| formula | space group | case | functional | remark | result | expt. |
|---|---|---|---|---|---|---|
| tetragonal K2HfBr5I | I4mm | lattice fixed to that of Tl2HfBr5I | r²SCAN+rVV10 | - | strong-absorption onset (α = 10 μm⁻¹) 3.374 eV; spectral reflectance at 589 nm 12.47 %; refractive index n (λ = 589 nm) 2.092; extinction coefficient at 589 nm 0.000; refractive index n (λ = 193 nm) 2.046; extinction coefficient at 193 nm 0.556 | - |
| monoclinic Pb5Sn2S7 (lead tin sulfide) | C2/m | 2 GPa | mTASK | - | strong-absorption onset (α = 10 μm⁻¹) 2.026 eV; spectral reflectance at 589 nm 39.75 %; refractive index n (λ = 589 nm) 4.319; extinction coefficient at 589 nm 0.620; refractive index n (λ = 193 nm) 0.982; extinction coefficient at 193 nm 2.145 | - |
| hexagonal RbKNaAs (rubidium potassium sodium arsenide) | P63mc | - | HSEsol | - | strong-absorption onset (α = 10 μm⁻¹) 1.975 eV; spectral reflectance at 589 nm 31.99 %; refractive index n (λ = 589 nm) 3.379; extinction coefficient at 589 nm 0.836; refractive index n (λ = 193 nm) 0.732; extinction coefficient at 193 nm 0.922 | - |
| SnO2 | Ama2 | - | DD-RSH-CAM | - | strong-absorption onset (α = 10 μm⁻¹) 6.392 eV; spectral reflectance at 589 nm 4.273 %; refractive index n (λ = 589 nm) 1.521; extinction coefficient at 589 nm 0.000; refractive index n (λ = 193 nm) 1.941; extinction coefficient at 193 nm 0.165 | SnO2 (P42/mnm): refractive index = 2.04 |
| monoclinic CdTiSi2O7 | C2 | - | GW (G0W0@HSE06) | - | strong-absorption onset (α = 10 μm⁻¹) 5.940 eV; spectral reflectance at 589 nm 8.347 %; refractive index n (λ = 589 nm) 1.813; extinction coefficient at 589 nm 0.000; refractive index n (λ = 193 nm) 2.358; extinction coefficient at 193 nm 0.740 | - |
| tetragonal Cs2HfBr5I | I4mm | - | r²SCAN+rVV10 | - | strong-absorption onset (α = 10 μm⁻¹) 3.429 eV; spectral reflectance at 589 nm 12.09 %; refractive index n (λ = 589 nm) 2.066; extinction coefficient at 589 nm 0.000; refractive index n (λ = 193 nm) 2.188; extinction coefficient at 193 nm 0.490 | - |
| B20 RuGe | P213 | +1.5% uniaxial strain parallel to [001] | r²SCAN+rVV10 | - | strong-absorption onset (α = 10 μm⁻¹) 0.781 eV; spectral reflectance at 589 nm 53.65 %; refractive index n (λ = 589 nm) 5.084; extinction coefficient at 589 nm 2.618; refractive index n (λ = 193 nm) 2.569; extinction coefficient at 193 nm 2.613 | - |
| tetragonal calcium stannate (CaSnO3) | P4/mbm | - | DFT (r2SCAN) | - | strong-absorption onset (α = 10 μm⁻¹) 4.479 eV; spectral reflectance at 589 nm 11.00 %; refractive index n (λ = 589 nm) 1.993; extinction coefficient at 589 nm 0.000; refractive index n (λ = 193 nm) 2.434; extinction coefficient at 193 nm 0.438 | - |
| monoclinic Cu2CdSiTe4 | C2 | - | hybrid DFT (HSE06) | - | strong-absorption onset (α = 10 μm⁻¹) 2.118 eV; spectral reflectance at 589 nm 30.98 %; refractive index n (λ = 589 nm) 3.448; extinction coefficient at 589 nm 0.446; refractive index n (λ = 193 nm) 1.919; extinction coefficient at 193 nm 2.143 | - |
| 4H-tin disulfide | - | 4 GPa | DD-RSH-CAM | - | strong-absorption onset (α = 10 μm⁻¹) 3.118 eV; spectral reflectance at 589 nm 24.39 %; refractive index n (λ = 589 nm) 2.951; extinction coefficient at 589 nm 0.000; refractive index n (λ = 193 nm) 3.103; extinction coefficient at 193 nm 1.883 | SnS2 (P-3m1) at ambient pressure: refractive index = 2.16 (along c) |
| monoclinic Ga8N2AsP3Sb2 | C2 | - | GW (G0W0@HSE06) | - | strong-absorption onset (α = 10 μm⁻¹) 2.715 eV; spectral reflectance at 589 nm 32.28 %; refractive index n (λ = 589 nm) 3.631; extinction coefficient at 589 nm 0.058; refractive index n (λ = 193 nm) 1.972; extinction coefficient at 193 nm 2.741 | - |
| trigonal HfSn2PtS8 (hafnium tin platinum sulfide) | P3m1 | - | DFT (LDA) | - | strong-absorption onset (α = 10 μm⁻¹) 1.722 eV; spectral reflectance at 589 nm 40.00 %; refractive index n (λ = 589 nm) 4.025; extinction coefficient at 589 nm 1.257; refractive index n (λ = 193 nm) 2.565; extinction coefficient at 193 nm 2.221 | - |
| andalusite (Al2SiO5) | - | 8 GPa | DFT (r2SCAN) | - | strong-absorption onset (α = 10 μm⁻¹) 8.395 eV; spectral reflectance at 589 nm 5.678 %; refractive index n (λ = 589 nm) 1.626; extinction coefficient at 589 nm 0.000; refractive index n (λ = 193 nm) 1.794; extinction coefficient at 193 nm 0.022 | Al2SiO5 (andalusite, Pnnm) at ambient pressure: refractive index = 1.63 (at 589 nm, single value listed) |
| monoclinic Au2CdSiS3Se | Cm | - | mBJ | - | strong-absorption onset (α = 10 μm⁻¹) 2.969 eV; spectral reflectance at 589 nm 22.64 %; refractive index n (λ = 589 nm) 2.815; extinction coefficient at 589 nm 0.034; refractive index n (λ = 193 nm) 2.244; extinction coefficient at 193 nm 1.489 | - |
| Ruddlesden-Popper Ba2SnO4 | I4/mmm | at 3 GPa | B3LYP | - | strong-absorption onset (α = 10 μm⁻¹) 5.697 eV; spectral reflectance at 589 nm 10.06 %; refractive index n (λ = 589 nm) 1.929; extinction coefficient at 589 nm 0.000; refractive index n (λ = 193 nm) 2.401; extinction coefficient at 193 nm 0.306 | - |
| tetragonal MnBeZn2S4 (manganese beryllium zinc sulfide) | I-42m | - | hybrid DFT (HSE06) | - | strong-absorption onset (α = 10 μm⁻¹) 4.896 eV; spectral reflectance at 589 nm 15.68 %; refractive index n (λ = 589 nm) 2.311; extinction coefficient at 589 nm 0.000; refractive index n (λ = 193 nm) 2.971; extinction coefficient at 193 nm 1.164 | - |
| Pb2ZrSnO6 | P4/mmm | - | DFT (r2SCAN) | - | strong-absorption onset (α = 10 μm⁻¹) 3.936 eV; spectral reflectance at 589 nm 18.78 %; refractive index n (λ = 589 nm) 2.530; extinction coefficient at 589 nm 0.000; refractive index n (λ = 193 nm) 2.347; extinction coefficient at 193 nm 1.985 | - |
| orthorhombic LuZrNO2 | Imma | - | B1WC | - | strong-absorption onset (α = 10 μm⁻¹) 3.444 eV; spectral reflectance at 589 nm 19.43 %; refractive index n (λ = 589 nm) 2.573; extinction coefficient at 589 nm 0.085; refractive index n (λ = 193 nm) 2.254; extinction coefficient at 193 nm 0.984 | - |
| Sn3HfS3Se5 | P3m1 | -1% biaxial strain in the (0001) plane | r²SCAN+rVV10 | - | strong-absorption onset (α = 10 μm⁻¹) 2.143 eV; spectral reflectance at 589 nm 32.99 %; refractive index n (λ = 589 nm) 3.647; extinction coefficient at 589 nm 0.420; refractive index n (λ = 193 nm) 2.218; extinction coefficient at 193 nm 2.454 | - |
| InAl2As3 | Cm | Imm2 order | HLE16 | - | strong-absorption onset (α = 10 μm⁻¹) 2.503 eV; spectral reflectance at 589 nm 29.62 %; refractive index n (λ = 589 nm) 3.372; extinction coefficient at 589 nm 0.229; refractive index n (λ = 193 nm) 1.376; extinction coefficient at 193 nm 2.563 | - |
| γ-TeO2 | P212121 | -2% uniaxial strain along [001] | DFT (r2SCAN) | - | strong-absorption onset (α = 10 μm⁻¹) 3.846 eV; spectral reflectance at 589 nm 15.55 %; refractive index n (λ = 589 nm) 2.302; extinction coefficient at 589 nm 0.000; refractive index n (λ = 193 nm) 2.258; extinction coefficient at 193 nm 1.339 | unstrained TeO2 (P41212): refractive index = 2.27 (at 633 nm) |
| ZrSeTe | I212121 | - | evGW0@r²SCAN | - | strong-absorption onset (α = 10 μm⁻¹) 2.827 eV; spectral reflectance at 589 nm 21.74 %; refractive index n (λ = 589 nm) 2.747; extinction coefficient at 589 nm 0.000; refractive index n (λ = 193 nm) 1.462; extinction coefficient at 193 nm 1.530 | - |
| monoclinic Cu2HfSSe2 | C2/m | - | DFT (PBEsol) | - | strong-absorption onset (α = 10 μm⁻¹) 1.623 eV; spectral reflectance at 589 nm 38.94 %; refractive index n (λ = 589 nm) 3.916; extinction coefficient at 589 nm 1.220; refractive index n (λ = 193 nm) 2.101; extinction coefficient at 193 nm 1.838 | - |
| tetragonal selenium dioxide (SeO2) | P42/mbc | 4.5 GPa | rev-vdW-DF2 | - | strong-absorption onset (α = 10 μm⁻¹) 3.695 eV; spectral reflectance at 589 nm 17.94 %; refractive index n (λ = 589 nm) 2.470; extinction coefficient at 589 nm 0.000; refractive index n (λ = 193 nm) 1.780; extinction coefficient at 193 nm 1.635 | SeO2 (P42/mbc) at ambient pressure: refractive index = 1.76 (at 589 nm) |
| trigonal Li3AgLu4Te8 (lithium silver lutetium telluride) | P-3m1 | - | hybrid DFT (HSE06) | - | strong-absorption onset (α = 10 μm⁻¹) 2.551 eV; spectral reflectance at 589 nm 28.97 %; refractive index n (λ = 589 nm) 3.329; extinction coefficient at 589 nm 0.070; refractive index n (λ = 193 nm) 2.011; extinction coefficient at 193 nm 2.406 | - |
| trigonal ordered CdPbSe1.5Te0.5 | P3m1 | - | WC | - | strong-absorption onset (α = 10 μm⁻¹) 1.661 eV; spectral reflectance at 589 nm 31.36 %; refractive index n (λ = 589 nm) 3.206; extinction coefficient at 589 nm 0.997; refractive index n (λ = 193 nm) 1.296; extinction coefficient at 193 nm 1.843 | - |
| trigonal Hf2TiS5Se | P3m1 | - | N12-SX | - | strong-absorption onset (α = 10 μm⁻¹) 2.131 eV; spectral reflectance at 589 nm 33.38 %; refractive index n (λ = 589 nm) 3.678; extinction coefficient at 589 nm 0.448; refractive index n (λ = 193 nm) 2.353; extinction coefficient at 193 nm 1.517 | - |
| Pb2P2O7 | C2/m | - | hybrid DFT (HSE06) | - | strong-absorption onset (α = 10 μm⁻¹) 5.497 eV; spectral reflectance at 589 nm 8.845 %; refractive index n (λ = 589 nm) 1.847; extinction coefficient at 589 nm 0.000; refractive index n (λ = 193 nm) 2.345; extinction coefficient at 193 nm 0.579 | - |
| monoclinic arsenic trisulfide (As2S3) | P21/m | - | SOGGA11 | doubtful | strong-absorption onset (α = 10 μm⁻¹) 1.160 eV; refractive index n (λ = 589 nm) 4.199; extinction coefficient at 589 nm 2.592 | As2S3 (amorphous): refractive index = 2.412 (at 3800 nm) |
| K2NiF4-type Ca2GeO4 | I4/mmm | - | DFT (r2SCAN) | - | strong-absorption onset (α = 10 μm⁻¹) 5.365 eV; spectral reflectance at 589 nm 10.26 %; refractive index n (λ = 589 nm) 1.943; extinction coefficient at 589 nm 0.000; refractive index n (λ = 193 nm) 2.506; extinction coefficient at 193 nm 0.399 | - |
| 2H-silver aluminate | - | +1.2% biaxial strain parallel to (11-20) | MS0 | - | strong-absorption onset (α = 10 μm⁻¹) 3.012 eV; spectral reflectance at 589 nm 19.93 %; refractive index n (λ = 589 nm) 2.613; extinction coefficient at 589 nm 0.000; refractive index n (λ = 193 nm) 0.846; extinction coefficient at 193 nm 0.940 | - |
| orthorhombic SrCa2WN4 (strontium calcium tungsten nitride) | Pmn21 | - | DFT (PBEsol) | - | strong-absorption onset (α = 10 μm⁻¹) 3.341 eV; extinction coefficient at 589 nm 0.000 | - |